Simulation summary

hybrid DFT (HSE06) predicts that BiTeI [P3m1] has a theoretical minimum direct band gap of 1.73 eV. In experiments on BiTeI (P-3m1), the band gap is 0.38 eV.

DFT (r2SCAN) gives Zr5N2 [C2/c] a Drude plasma frequency calculated with r2SCAN of 2.18 eV, an electrical resistivity of a square nanowire 8 nm wide at 300 K (r2SCAN) of 104.9 μΩ·cm, an electrical resistivity due to phonon scattering at 77 K, calculated with Ziman's formula and the r2SCAN functional of 12.25 μΩ·cm, an electron transport lifetime τ$_{tr}$ at 300 K (Drude model, r2SCAN) of 10.7 fs, a r2SCAN phonon-limited TCR at 300 K of 0.389 % per K and a maximum-to-minimum directional resistivity ratio from the r²SCAN functional of 1.36.

Meep, on r²SCAN+U with the gap of HSE06 predicts that CoAl$_{3}$O$_{6}$ [R3] has a WGP extinction ratio at 248 nm of 8.1 dB and a wire-grid transmittance T at λ = 248 nm of 75 %.

DFT (r2SCAN) gives Ce2Co2Ge2C [C2/m] a volume per atom of 17.3 Å3/atom.

perturbation theory (r²SCAN) predicts that Si$_{2}$BP [I-42d] has an ε$_{∞}$ used in AMSET of 10.3.

the Boltzmann equation for a metal (on r²SCAN's electron-phonon coupling, with PBEsol's spin-orbit correction) predicts that W$_{2}$BeB [Amm2] has an electron mean free path λ at 300 K (r2SCAN, with any SOC correction) of 6.8 nm, a phonon-limited electrical resistivity at 300 K (r2SCAN, including any spin-orbit correction) of 16.20 μΩ·cm, a ρ(300 K) for 8 nm × 8 nm wire (r2SCAN, SOC-corrected where applicable) of 21.0 μΩ·cm, an electron Drude lifetime τ$_{D}$ at T = 300 K from r2SCAN, with spin–orbit correction if any of 9.1 fs, a resistivity along the most resistive direction divided by that along the least resistive (r²SCAN, any spin-orbit correction included) of 1.75 and a lowest principal value of ρ$_{e}$-ph at 300 K from r2SCAN with any correction for spin-orbit interaction of 12.51 μΩ·cm.

DFT (r2SCAN) predicts that the Fe$_{13}$Rh$_{3}$ (001) surface [P4/mmm] has a surface energy γ of 2.57 J m⁻².

DFT (r2SCAN) gives Nb$_{3}$WSe$_{2}$S$_{6}$ [Imm2] an optical transmission window width above the lowest-energy plasmon of 0.00 eV, a width of the photon-energy interval showing hyperbolic behaviour of 0.07 eV, a chroma in the L*a*b* color space of 8, a CIE L* of 64, an a* of -2 and a CIELAB yellow-blue coordinate b* of -8.

DFT (r2SCAN) predicts that the MgBeSi$_{2}$P$_{4}$ (102) surface [I-4] has a surface energy γ of 0.98 J m⁻².

Boltzmann equation in r²SCAN gives huntite-type PrGa$_{3}$(BO$_{3}$)$_{4}$ a proportion of κ$_{L}$ due to wave-like phonon tunnelling at 300 K (Boltzmann equation, r2SCAN) of 9.84 %, a lattice thermal conductivity anisotropy ratio κ$_{max}$/κ$_{min}$ at 300 K (BTE, r2SCAN) of 1.10, a 300 K lattice thermal conductivity (LTC) in the lowest-κ direction from r2SCAN Boltzmann transport calculations of 4.82 W/(m·K), a mean relative phonon linewidth at 300 K (BTE, r2SCAN) of 1.74 % and an average lattice thermal conductivity at 300 K (r2SCAN) of 5 W/(m·K).

DFT (r2SCAN) predicts that Ag$_{2}$GeO$_{3}$ [P2$_{1}$2$_{1}$2$_{1}$] (remark: without LO-TO splitting) has a highest Γ-point phonon frequency of 797 cm^-1.

DFT (r2SCAN) predicts that YPdTl [P-62m] has a bulk modulus B of 92 GPa.

hybrid DFT (HSE06) predicts that CaZn$_{3}$Te$_{4}$ [I-42m] has a theoretical minimum direct band gap of 2.13 eV, a theoretical E$_{gap}$ with SO coupling of 1.86 eV, a crystallographic density D$_{x}$ of 4.76 g/cm³ and a ΔE vs. competing phases of 120 meV/atom.

r²SCANh predicts that BaY$_{2}$(TeO$_{3}$)$_{4}$ [P-1] has a theoretical minimum direct band gap of 4.84 eV, a crystallographic density D$_{x}$ of 4.79 g/cm³ and a ΔE vs. competing phases of 43 meV/atom.

Meep, on r²SCAN gives Y$_{3}$Pd$_{2}$Au$_{3}$ [P4/mmm] a WGP extinction ratio at 248 nm of 33.2 dB and a wire-grid transmittance T at λ = 248 nm of 45 %.

DFT (r2SCAN) gives NaCaNdF6 [P3] a κ$_{lat}$ along the a axis at 300 K from the phonon Boltzmann equation in r2SCAN of 2.42 W/(m·K), a lattice thermal conductivity along the b axis at 300 K (BTE, r2SCAN) of 2.42 W/(m·K), a κ$_{ph}$ ∥ c (300 K, BTE, r2SCAN) of 3.96 W/(m·K), a cutoff MFP giving half of the total lattice thermal conductivity at 300 K by the BTE with the r2SCAN meta-GGA of 10.0 nm, a direction-averaged phonon thermal conductivity of the isotopically pure crystal at 300 K from the Boltzmann transport equation with r2SCAN of 2.94 W/(m·K) and a four-phonon contribution to the total scattering rate of heat-carrying phonons at 300 K (BTE, r2SCAN) of 7.4 %.

DFT (r2SCAN) predicts that Sc$_{5}$Zr$_{3}$N$_{8}$ [R-3m] has a frequency of the highest optical mode at q = 0 neglecting LO–TO splitting of 607 cm^-1, a frequency of the lowest-lying optical mode of 176 cm^-1 and an rms vibrational wavenumber of 401 cm^-1.

an optimally tuned hybrid (PBE-based, with a spin-orbit correction) gives RbCu$_{2}$VS$_{4}$ [Ama2] a theoretical band gap indirectness (E$_{dir}$ − E$_{g}$) from the optimally tuned hybrid of 0.09 eV.

Boltzmann equation in r²SCAN+rVV10 predicts that Ga4GeSb2Te [I-42m] has a proportion of κ$_{L}$ due to wave-like phonon tunnelling at 300 K (Boltzmann equation, r2SCAN) of 0.82 %, a lattice thermal conductivity anisotropy ratio κ$_{max}$/κ$_{min}$ at 300 K (BTE, r2SCAN) of 1.14, a 300 K lattice thermal conductivity (LTC) in the lowest-κ direction from r2SCAN Boltzmann transport calculations of 12.33 W/(m·K), a mean relative phonon linewidth at 300 K (BTE, r2SCAN) of 0.76 % and an average lattice thermal conductivity at 300 K from the Boltzmann transport equation with r2SCAN of 13.46 W/(m·K).

Meep, on r²SCAN gives Li$_{2}$Ti$_{3}$NbN$_{6}$ [C2/m] (gap: HSE06, wavelength: 193, period: 100, width: 30, height: 150) a WGP extinction ratio at 193 nm of 27.8 dB and a wire-grid transmittance T at λ = 193 nm of 28 %.

r²SCAN with the gap of HSE06, with independent particles predicts that triclinic KCdGeAs2 [P-1] has a highest principal refractive index n$_{max}$ (1310 nm) of 3.29.

DFT (r2SCAN) predicts that the ZrN (10-12) surface [P6$_{3}$/mmc] has a surface energy γ of 2.07 J m⁻².

DFT (PBEsol) gives the theta-Ni$_{2}$Si (11-20) surface (spin polarization neglected) an electron work function of 5.12 eV. As measured, Ni2Si (Pnma) has a work function of 4.9 eV.

DFT (r2SCAN) gives CdNpO$_{4}$ [C2/m] a volume per atom of 12.6 Å3/atom.

HSE06, intrinsic part, bands filled at 300 K predicts that Ge$_{2}$Te [Cmcm] has a spin-Hall conductivity (SHC) at the HSE06 level of 50 ħ/e S/cm and a HSE06 spin Hall conductivity with spin polarization parallel to the spin current of 51 ħ/e S/cm.

DFT (r2SCAN) gives the GdZnAl (11-24) surface [P6$_{3}$/mmc] an electron work function of 3.56 eV.

a model fitted to full electron-phonon transport (PBEsol, on bands fitted to HSE06's) predicts that Sr$_{2}$La$_{2}$O$_{5}$ [Cmce] (remark: not converged) has a maximum n-type power factor (direction-averaged, from a model fitted to full matrix elements) of 2.5 μW/(cm K²).

r²SCAN+rVV10 predicts that the Sc$_{5}$Ga$_{2}$Sb (110) surface [Cmcm] has a surface energy γ of 1.51 J m⁻².

r²SCAN+U+rVV10 gives MgNiF$_{6}$ [R-3] a crystallographic density D$_{x}$ of 3.84 g/cm³ and a ΔE vs. competing phases of -45 meV/atom.

strained cells' stresses (r²SCAN) gives AgCuCdSiS$_{4}$ [I-4] a longitudinal elastic constant c$_{l}$ (input to AMSET) of 104 GPa.

DFT (r2SCAN) gives Sr2NiNbO6 [I4/m] a crystallographic density D$_{x}$ of 5.86 g/cm³, a ΔE vs. competing phases of 4 meV/atom, a cohesive energy E$_{c}$ of 5.84 eV atom⁻¹ and a density of states at the Fermi energy of 0.10 per eV per atom.

r²SCAN, with independent particles predicts that Sc$_{4}$CP$_{2}$ [Pbam] has an extinction coefficient κ of the film at a wavelength of 365 nm of 1.83 and a film n at 365 nm of 3.10.